Relaxed structures from a DFT study of the etch step (*N)2(*NH)Si(OH) + H2O(g) → (*N)(*NH)Si(OH)2 + *NH (H2O breaking the Si-N back bond (to *N), with a neighbouring group of the surface as the proton's relay) on amorphous Si3N4 with 4.3 NH2 and 4.3 NH per nm²

They can include metastable forms, forms that only their symmetry keeps from distorting, and reference structures, such as a clean host or a free molecule. Many lattices were held, and may come from another functional. Learned potentials proposed many of the starting structures, and made any amorphous part.

A slab (29 H, 45 N, 2 O and 31 Si atoms), relaxed in r2SCAN+rVV10 with the first 39 atoms held:
107
Lattice="10.7284 0 0 0.5929 10.8538 0 0 0 25" pbc="T T F"
H 2.188 4.547 6
H 5.754 2.33 6.18
H 10.494 4.261 6.169
H 3.997 7.335 6.398
H 6.981 8.052 6.418
H 3.483 2.948 6.589
H 6.258 10.457 6.727
H 5.228 4.859 6.786
Si 1.007 4.577 6.898
H 1.956 8.568 7.009
H 10.335 1.802 7.179
N 3.734 6.919 7.282
Si 5.192 1.868 7.478
N 3.711 2.662 7.536
N 8.811 6.255 7.483
H 2.967 10.382 7.474
N 5.474 0.144 7.553
H 8.732 0.884 7.606
H 11.187 8.916 7.608
N 0.959 6.191 7.706
Si 7.428 7.49 7.714
N 8.138 0.096 7.828
Si 4.791 5.75 7.882
Si 2.231 7.385 7.867
N 10.335 8.554 8.019
N 1.193 3.546 8.275
Si 10.277 6.88 8.401
N 3.258 10.443 8.433
Si 10.619 2.415 8.501
N 6.178 6.616 8.522
Si 6.697 0.455 8.707
N 6.376 2.136 8.839
Si 2.889 3.427 8.774
Si 9.291 9.658 8.783
Si 8.696 4.95 8.914
N 7.897 8.588 8.904
N 9.094 3.269 8.985
N 3.942 4.813 9.137
N 2.371 7.853 9.543
Si 2.238 0.792 9.618
N 0.52 1.133 9.563
Si 3.468 9.258 9.633
Si 7.532 3.03 9.784
N 9.799 5.952 9.784
N 7.257 4.732 9.866
N 3.071 2.248 10.011
N 4.958 8.627 10.035
Si 6.627 8.907 10.04
Si 6.423 6.193 10.213
N 7.051 10.538 10.337
N 9.606 10.557 10.326
Si 3.942 5.052 10.839
N 3.344 10.539 10.821
Si 10.507 0.26 10.911
Si 1.949 7.043 11.097
N 7.039 7.577 11.078
N 8.085 2.528 11.336
N 2.317 5.325 11.288
N 5.016 6.257 11.257
Si 10.018 5.74 11.443
Si 8.346 10.404 11.506
N 4.65 3.731 11.609
Si 4.665 7.908 11.631
N 0.911 9.651 11.611
Si 3.636 2.413 11.655
N 11.087 7.04 11.741
N 10.565 4.152 11.868
H 7.328 2.579 12.012
N 2.99 7.959 12.164
N 10.536 1.344 12.287
Si 9.551 2.778 12.26
N 8.901 8.898 12.342
Si 4.213 10.611 12.305
N 4.538 1.168 12.394
Si 1.48 4.26 12.422
Si 10.559 8.558 12.387
H 5.184 3.919 12.452
N 8.675 6.015 12.481
Si 7.886 7.527 12.545
N 2.211 2.695 12.611
N 5.204 9.234 12.617
N 7.273 0.356 12.946
Si 2.039 9.295 12.873
Si 1.277 1.377 13.3
H 8.68 5.474 13.334
N 2.831 10.737 13.384
Si 5.871 1.193 13.47
H 5.468 9.096 13.583
H 8.306 10.741 13.731
O 6.211 2.754 13.819
N 8.949 3.022 13.904
N 0.742 8.747 13.874
H 7.184 2.946 13.974
N 1.423 4.891 14.042
H 1.117 5.858 14.093
N 7.122 7.564 14.074
H 9.44 3.784 14.366
H 9.181 2.202 14.463
H 2.303 4.817 14.542
H 6.622 6.786 14.474
H 0.8 8.077 14.627
H 7.122 8.379 14.666
O 5.472 0.346 14.836
N 0.846 1.744 14.919
H 0.921 2.708 15.219
H 4.717 0.687 15.324
H 1.158 1.102 15.631

A slab (29 H, 45 N, 2 O and 31 Si atoms), relaxed in r2SCAN+rVV10 with the first 39 atoms held:
107
Lattice="10.7284 0 0 0.5929 10.8538 0 0 0 25" pbc="T T F"
H 2.188 4.547 6
H 5.754 2.33 6.18
H 10.494 4.261 6.169
H 3.997 7.335 6.398
H 6.981 8.052 6.418
H 3.483 2.948 6.589
H 6.258 10.457 6.727
H 5.228 4.859 6.786
Si 1.007 4.577 6.898
H 1.956 8.568 7.009
H 10.335 1.802 7.179
N 3.734 6.919 7.282
Si 5.192 1.868 7.478
N 3.711 2.662 7.536
N 8.811 6.255 7.483
H 2.967 10.382 7.474
N 5.474 0.144 7.553
H 8.732 0.884 7.606
H 11.187 8.916 7.608
N 0.959 6.191 7.706
Si 7.428 7.49 7.714
N 8.138 0.096 7.828
Si 4.791 5.75 7.882
Si 2.231 7.385 7.867
N 10.335 8.554 8.019
N 1.193 3.546 8.275
Si 10.277 6.88 8.401
N 3.258 10.443 8.433
Si 10.619 2.415 8.501
N 6.178 6.616 8.522
Si 6.697 0.455 8.707
N 6.376 2.136 8.839
Si 2.889 3.427 8.774
Si 9.291 9.658 8.783
Si 8.696 4.95 8.914
N 7.897 8.588 8.904
N 9.094 3.269 8.985
N 3.942 4.813 9.137
N 2.371 7.853 9.543
Si 2.237 0.791 9.623
N 0.519 1.143 9.577
Si 3.473 9.255 9.629
Si 7.53 3.032 9.783
N 9.796 5.944 9.783
N 7.256 4.733 9.864
N 3.067 2.251 10.019
N 4.962 8.618 10.035
Si 6.631 8.899 10.043
Si 6.424 6.19 10.212
N 7.044 10.533 10.335
N 9.599 10.567 10.321
Si 3.949 5.048 10.843
N 3.351 10.533 10.814
Si 10.49 0.277 10.916
Si 1.955 7.047 11.089
N 7.055 7.562 11.078
N 8.085 2.543 11.332
N 2.331 5.334 11.3
N 5.021 6.254 11.26
Si 10.04 5.747 11.441
Si 8.34 10.404 11.502
N 4.649 3.726 11.622
Si 4.663 7.903 11.631
N 0.914 9.679 11.612
Si 3.633 2.409 11.666
N 11.089 7.068 11.686
N 10.587 4.149 11.866
H 7.331 2.493 12.008
N 2.99 7.958 12.166
N 10.496 1.349 12.317
Si 9.533 2.806 12.272
N 8.91 8.914 12.329
Si 4.209 10.602 12.299
N 4.532 1.158 12.394
Si 1.495 4.286 12.44
Si 10.566 8.566 12.362
H 5.18 3.918 12.465
N 8.718 6.035 12.519
Si 7.903 7.54 12.544
N 2.206 2.689 12.63
N 5.205 9.227 12.614
N 7.255 0.358 12.93
Si 2.034 9.295 12.872
Si 1.259 1.379 13.272
N 2.827 10.741 13.375
Si 5.846 1.15 13.488
H 9.026 5.781 13.454
H 5.466 9.105 13.583
H 7.8 0.008 13.712
O 6.188 2.688 13.911
N 8.879 3.06 13.891
N 0.743 8.713 13.863
H 7.181 2.808 14.038
N 1.509 5.11 13.961
H 8.779 4.049 14.092
H 2.253 5.785 14.088
N 7.167 7.585 14.088
H 6.573 6.85 14.44
H 0.832 7.916 14.481
H 9.532 2.697 14.586
H 7.101 8.436 14.626
O 5.439 0.244 14.815
H 1.402 4.545 14.793
N 0.762 1.818 14.878
H 4.699 0.577 15.331
H 0.253 1.068 15.339
H 1.54 2.061 15.482

A slab (29 H, 45 N, 2 O and 31 Si atoms), relaxed in r2SCAN+rVV10 with the first 39 atoms held:
107
Lattice="10.7284 0 0 0.5929 10.8538 0 0 0 25" pbc="T T F"
H 2.188 4.547 6
H 5.754 2.33 6.18
H 10.494 4.261 6.169
H 3.997 7.335 6.398
H 6.981 8.052 6.418
H 3.483 2.948 6.589
H 6.258 10.457 6.727
H 5.228 4.859 6.786
Si 1.007 4.577 6.898
H 1.956 8.568 7.009
H 10.335 1.802 7.179
N 3.734 6.919 7.282
Si 5.192 1.868 7.478
N 3.711 2.662 7.536
N 8.811 6.255 7.483
H 2.967 10.382 7.474
N 5.474 0.144 7.553
H 8.732 0.884 7.606
H 11.187 8.916 7.608
N 0.959 6.191 7.706
Si 7.428 7.49 7.714
N 8.138 0.096 7.828
Si 4.791 5.75 7.882
Si 2.231 7.385 7.867
N 10.335 8.554 8.019
N 1.193 3.546 8.275
Si 10.277 6.88 8.401
N 3.258 10.443 8.433
Si 10.619 2.415 8.501
N 6.178 6.616 8.522
Si 6.697 0.455 8.707
N 6.376 2.136 8.839
Si 2.889 3.427 8.774
Si 9.291 9.658 8.783
Si 8.696 4.95 8.914
N 7.897 8.588 8.904
N 9.094 3.269 8.985
N 3.942 4.813 9.137
N 2.371 7.853 9.543
Si 2.237 0.791 9.623
N 0.519 1.143 9.577
Si 3.473 9.255 9.629
Si 7.53 3.032 9.783
N 9.796 5.944 9.783
N 7.256 4.733 9.865
N 3.067 2.251 10.019
N 4.962 8.618 10.036
Si 6.631 8.899 10.043
Si 6.424 6.19 10.212
N 7.044 10.533 10.335
N 9.599 10.566 10.321
Si 3.949 5.047 10.843
N 3.35 10.533 10.814
Si 10.49 0.277 10.916
Si 1.955 7.047 11.089
N 7.055 7.563 11.078
N 8.085 2.541 11.331
N 2.33 5.334 11.3
N 5.021 6.254 11.26
Si 10.04 5.747 11.441
Si 8.34 10.404 11.502
N 4.649 3.726 11.622
Si 4.663 7.903 11.631
N 0.914 9.679 11.612
Si 3.633 2.409 11.666
N 11.089 7.068 11.686
N 10.587 4.149 11.865
H 7.332 2.487 12.008
N 2.99 7.958 12.166
N 10.496 1.349 12.317
Si 9.533 2.806 12.271
N 8.91 8.914 12.329
Si 4.209 10.602 12.299
N 4.532 1.158 12.394
Si 1.495 4.286 12.439
Si 10.566 8.567 12.361
H 5.181 3.918 12.465
N 8.719 6.035 12.52
Si 7.904 7.54 12.545
N 2.206 2.689 12.63
N 5.205 9.227 12.614
N 7.255 0.358 12.93
Si 2.034 9.295 12.872
Si 1.258 1.379 13.272
N 2.827 10.741 13.375
Si 5.845 1.15 13.489
H 9.031 5.786 13.455
H 5.466 9.105 13.583
H 7.801 0.009 13.712
O 6.187 2.687 13.912
N 8.877 3.061 13.89
N 0.743 8.713 13.863
H 7.18 2.807 14.037
N 1.508 5.11 13.96
H 8.771 4.051 14.085
H 2.25 5.787 14.087
N 7.167 7.587 14.088
H 6.573 6.853 14.442
H 0.831 7.917 14.481
H 9.531 2.705 14.587
H 7.102 8.439 14.625
O 5.439 0.243 14.816
H 1.402 4.545 14.792
N 0.761 1.819 14.878
H 4.7 0.576 15.333
H 0.249 1.071 15.339
H 1.539 2.061 15.482

A slab (29 H, 45 N, 2 O and 31 Si atoms), relaxed in r2SCAN+rVV10 with the first 39 atoms held:
107
Lattice="10.7284 0 0 0.5929 10.8538 0 0 0 25" pbc="T T F"
H 2.188 4.547 6
H 5.754 2.33 6.18
H 10.494 4.261 6.169
H 3.997 7.335 6.398
H 6.981 8.052 6.418
H 3.483 2.948 6.589
H 6.258 10.457 6.727
H 5.228 4.859 6.786
Si 1.007 4.577 6.898
H 1.956 8.568 7.009
H 10.335 1.802 7.179
N 3.734 6.919 7.282
Si 5.192 1.868 7.478
N 3.711 2.662 7.536
N 8.811 6.255 7.483
H 2.967 10.382 7.474
N 5.474 0.144 7.553
H 8.732 0.884 7.606
H 11.187 8.916 7.608
N 0.959 6.191 7.706
Si 7.428 7.49 7.714
N 8.138 0.096 7.828
Si 4.791 5.75 7.882
Si 2.231 7.385 7.867
N 10.335 8.554 8.019
N 1.193 3.546 8.275
Si 10.277 6.88 8.401
N 3.258 10.443 8.433
Si 10.619 2.415 8.501
N 6.178 6.616 8.522
Si 6.697 0.455 8.707
N 6.376 2.136 8.839
Si 2.889 3.427 8.774
Si 9.291 9.658 8.783
Si 8.696 4.95 8.914
N 7.897 8.588 8.904
N 9.094 3.269 8.985
N 3.942 4.813 9.137
N 2.371 7.853 9.543
Si 2.237 0.791 9.619
N 0.518 1.136 9.569
Si 3.47 9.256 9.63
Si 7.531 3.031 9.78
N 9.806 5.936 9.784
N 7.255 4.731 9.864
N 3.068 2.248 10.011
N 4.96 8.626 10.033
Si 6.629 8.907 10.042
Si 6.424 6.192 10.214
N 7.05 10.539 10.339
N 9.602 10.557 10.327
Si 3.939 5.059 10.838
N 3.346 10.537 10.816
Si 10.5 0.263 10.911
Si 1.944 7.055 11.092
N 7.045 7.576 11.078
N 8.081 2.528 11.332
N 2.316 5.34 11.29
N 5.017 6.259 11.256
Si 10.03 5.742 11.453
Si 8.343 10.411 11.511
N 4.641 3.736 11.609
Si 4.667 7.909 11.632
N 0.91 9.668 11.62
Si 3.632 2.416 11.654
N 11.077 7.066 11.704
N 10.58 4.153 11.91
H 7.321 2.607 12.002
N 2.989 7.96 12.168
N 10.514 1.343 12.296
Si 9.543 2.793 12.263
Si 4.212 10.61 12.3
N 4.536 1.169 12.388
Si 10.559 8.564 12.384
N 8.896 8.909 12.355
H 5.155 3.93 12.462
Si 1.507 4.291 12.45
N 8.683 6.018 12.485
Si 7.889 7.526 12.547
N 2.212 2.693 12.618
N 5.207 9.238 12.613
Si 2.036 9.297 12.878
N 7.278 0.377 12.956
Si 1.264 1.388 13.266
H 8.716 5.479 13.341
N 2.83 10.747 13.377
Si 5.861 1.203 13.467
H 5.484 9.086 13.574
H 8.261 10.706 13.732
O 6.157 2.774 13.817
N 8.887 3.04 13.886
N 0.745 8.723 13.877
H 7.108 3.035 13.958
N 1.573 5.104 13.972
H 2.227 5.873 14.038
N 7.073 7.559 14.053
H 8.828 2.134 14.345
H 9.534 3.576 14.458
H 6.723 6.725 14.496
H 0.831 7.938 14.51
H 7.182 8.323 14.701
O 5.479 0.356 14.837
H 1.597 4.536 14.807
N 0.803 1.886 14.861
H 4.687 0.648 15.297
H 0.175 1.245 15.332
H 1.607 2.012 15.467

A slab (29 H, 45 N, 2 O and 31 Si atoms), relaxed in r2SCAN+rVV10 with the first 39 atoms held:
107
Lattice="10.7284 0 0 0.5929 10.8538 0 0 0 25" pbc="T T F"
H 2.188 4.547 6
H 5.754 2.33 6.18
H 10.494 4.261 6.169
H 3.997 7.335 6.398
H 6.981 8.052 6.418
H 3.483 2.948 6.589
H 6.258 10.457 6.727
H 5.228 4.859 6.786
Si 1.007 4.577 6.898
H 1.956 8.568 7.009
H 10.335 1.802 7.179
N 3.734 6.919 7.282
Si 5.192 1.868 7.478
N 3.711 2.662 7.536
N 8.811 6.255 7.483
H 2.967 10.382 7.474
N 5.474 0.144 7.553
H 8.732 0.884 7.606
H 11.187 8.916 7.608
N 0.959 6.191 7.706
Si 7.428 7.49 7.714
N 8.138 0.096 7.828
Si 4.791 5.75 7.882
Si 2.231 7.385 7.867
N 10.335 8.554 8.019
N 1.193 3.546 8.275
Si 10.277 6.88 8.401
N 3.258 10.443 8.433
Si 10.619 2.415 8.501
N 6.178 6.616 8.522
Si 6.697 0.455 8.707
N 6.376 2.136 8.839
Si 2.889 3.427 8.774
Si 9.291 9.658 8.783
Si 8.696 4.95 8.914
N 7.897 8.588 8.904
N 9.094 3.269 8.985
N 3.942 4.813 9.137
N 2.371 7.853 9.543
Si 2.214 0.782 9.617
N 0.5 1.138 9.578
Si 3.463 9.254 9.629
Si 7.551 3.02 9.779
N 9.801 5.939 9.778
N 7.248 4.724 9.866
N 3.057 2.238 10.004
N 4.954 8.631 10.036
Si 6.621 8.901 10.034
Si 6.433 6.201 10.208
N 7.037 10.532 10.337
N 9.586 10.549 10.337
N 3.313 10.526 10.812
Si 10.472 0.286 10.935
Si 3.932 5.067 10.85
Si 1.945 7.061 11.097
N 7.045 7.58 11.078
N 5.02 6.262 11.231
N 8.101 2.539 11.322
N 2.329 5.343 11.317
Si 10.032 5.753 11.448
H 5.56 3.614 11.492
Si 8.323 10.363 11.511
Si 4.667 7.907 11.634
N 0.888 9.69 11.645
Si 3.595 2.403 11.652
N 4.585 3.76 11.738
N 11.072 7.085 11.672
H 7.513 1.972 11.928
N 10.598 4.156 11.853
N 2.986 7.971 12.165
N 4.519 1.144 12.333
N 10.485 1.367 12.321
Si 9.527 2.847 12.293
Si 4.182 10.592 12.286
Si 10.549 8.563 12.389
N 8.88 8.902 12.373
Si 1.485 4.298 12.45
N 8.707 6.024 12.495
N 2.199 2.697 12.616
Si 7.879 7.503 12.559
N 5.202 9.237 12.619
N 7.234 0.435 12.896
Si 2.019 9.299 12.891
H 8.658 5.334 13.247
Si 1.241 1.396 13.274
N 2.817 10.754 13.381
Si 5.777 1.135 13.483
H 5.49 3.342 13.519
H 5.383 9.065 13.601
H 7.87 0.248 13.669
N 8.886 3.272 13.833
N 0.741 8.69 13.881
O 5.986 2.672 14.025
N 1.51 5.12 13.965
N 7 7.514 14.038
H 7.935 3.019 14.079
H 2.339 5.671 14.151
H 0.845 7.871 14.47
H 9.519 3.202 14.619
H 6.981 6.662 14.58
H 7.106 8.316 14.645
O 5.438 0.212 14.806
H 1.263 4.573 14.78
N 0.754 1.908 14.854
H 10.797 1.298 15.289
H 4.769 0.575 15.393
H 1.524 2.022 15.504

A slab (29 H, 45 N, 2 O and 31 Si atoms), relaxed in r2SCAN+rVV10 with the first 39 atoms held:
107
Lattice="10.7284 0 0 0.5929 10.8538 0 0 0 25" pbc="T T F"
H 2.188 4.547 6
H 5.754 2.33 6.18
H 10.494 4.26 6.169
H 3.997 7.335 6.398
H 6.981 8.052 6.418
H 3.483 2.948 6.589
H 6.258 10.457 6.727
H 5.228 4.858 6.786
Si 1.007 4.578 6.898
H 1.956 8.568 7.009
H 10.335 1.802 7.178
N 3.734 6.919 7.282
Si 5.192 1.868 7.478
N 3.711 2.662 7.536
N 8.811 6.255 7.483
H 2.967 10.382 7.474
N 5.474 0.144 7.553
H 8.732 0.884 7.606
H 11.187 8.916 7.608
N 0.959 6.191 7.706
Si 7.428 7.49 7.714
N 8.138 0.096 7.828
Si 4.791 5.75 7.882
Si 2.231 7.385 7.867
N 10.335 8.554 8.019
N 1.193 3.546 8.276
Si 10.277 6.88 8.401
N 3.258 10.443 8.433
Si 10.619 2.415 8.501
N 6.178 6.616 8.522
Si 6.696 0.455 8.708
N 6.376 2.136 8.84
Si 2.89 3.427 8.774
Si 9.291 9.658 8.783
Si 8.696 4.95 8.914
N 7.897 8.588 8.904
N 9.094 3.269 8.985
N 3.942 4.813 9.137
N 2.371 7.853 9.543
Si 2.237 0.791 9.618
N 0.518 1.135 9.57
Si 3.47 9.257 9.631
Si 7.531 3.031 9.781
N 9.808 5.94 9.786
N 7.256 4.731 9.864
N 3.07 2.247 10.01
N 4.959 8.626 10.036
Si 6.628 8.905 10.041
Si 6.423 6.192 10.213
N 7.049 10.537 10.339
N 9.601 10.554 10.328
Si 3.937 5.06 10.838
N 3.345 10.537 10.816
Si 10.5 0.258 10.911
Si 1.944 7.052 11.092
N 7.047 7.573 11.075
N 8.082 2.526 11.332
N 2.31 5.337 11.276
N 5.016 6.26 11.255
Si 10.03 5.736 11.453
Si 8.342 10.408 11.51
N 4.643 3.737 11.609
Si 4.662 7.908 11.634
N 0.909 9.657 11.613
Si 3.637 2.415 11.652
N 11.082 7.054 11.732
N 10.583 4.149 11.905
H 7.323 2.605 12.003
N 2.985 7.965 12.164
N 10.514 1.336 12.297
Si 9.546 2.789 12.259
Si 4.217 10.61 12.297
N 4.542 1.167 12.384
Si 1.518 4.283 12.445
Si 10.555 8.564 12.389
N 8.893 8.903 12.356
H 5.132 3.941 12.475
N 8.684 6.014 12.483
Si 7.885 7.519 12.546
N 2.213 2.686 12.612
N 5.207 9.235 12.615
Si 2.041 9.303 12.872
N 7.281 0.374 12.955
Si 1.266 1.387 13.265
H 8.664 5.439 13.314
N 2.835 10.749 13.374
Si 5.865 1.202 13.466
H 5.463 9.084 13.583
H 8.267 10.705 13.732
O 6.163 2.771 13.816
N 8.888 3.042 13.882
N 0.74 8.759 13.877
H 7.114 3.032 13.956
N 1.713 5.034 13.976
H 1.593 6.035 14.038
N 7.079 7.547 14.055
H 8.84 2.14 14.351
H 9.534 3.586 14.447
H 6.676 6.727 14.48
H 0.794 8.077 14.62
H 7.147 8.324 14.692
O 5.48 0.354 14.835
H 1.388 4.558 14.805
N 0.803 1.886 14.859
H 4.705 0.666 15.311
H 0.196 1.23 15.34
H 1.607 2.045 15.459
